Computed values

As at a substitutional site paired with a vacancy in Si (charge 0, spin 1/2, about Cs symmetry, nucleus: Si with 4 Si at 2.34 to 2.38 Å, 5.91 Å from the atom with the most spin, mean of 2 alike) was studied in HSE06, where its Voronoi spin population of the atom equals 0.023 electrons, its integrated s spin density inside the atomic PAW sphere equals 0.002 electrons and its p-projected spin magnetization within the atom's PAW sphere equals 0.010 electrons.